Calculated properties

[optPBE-vdW] Sr2InAu3Ge4 [P-4m2]: volume per atom = 23.2 A^3/atom